First-principles data

Q: What does PBEsol give for the (11-20) surface of Cd2SeTe in R3m (6.7 Å film)?
A: The ionization energy is 5.4 eV.

Task: estimate the PBE0@PBE result for the (100) surface of InGa2As3 in Imm2 (4.1 Å film).
Answer: ionization energy 5.9 eV

Q: What does r2SCAN give for the (11-20) surface of magnesium metasilicate ilmenite (4.7-Å-thick slab)?
A: The ionization energy is 6.9 eV.

Task: estimate the r2SCAN result for the (010) surface of LiC in Immm, no. 71 (7.2-Å-thick slab).
Answer: ionization energy 6.4 eV

Q: What does HSE06@PBE give for a film with its surfaces parallel to the (10-10) planes of gallium arsenide (GaAs) (thickness: approx. 10 Å)?
A: The ionization energy is 5.2 eV.

Task: estimate the r2SCAN+rVV10 result for the (100) surface of ordered Hf0.5Ti0.5O2 in C2/m, no. 12 (15.4-Å-thick slab).
Answer: ionization energy 6.2 eV

Task: estimate the PBE+D3(BJ) result for a two-dimensional crystal of ordered Sb2S0.5Se0.5Te2 in Cm, no. 8 (2 ML) (remark: doubtful).
Answer: ionization energy 5.4 eV

Task: estimate the revPBE+D3 result for the (10-10) surface of 6H-zinc sulphide (7.5-Å-thick slab).
Answer: ionization energy 4.7 eV
As measured, ZnS (phase not stated) has an ionisation energy of 7.5 eV.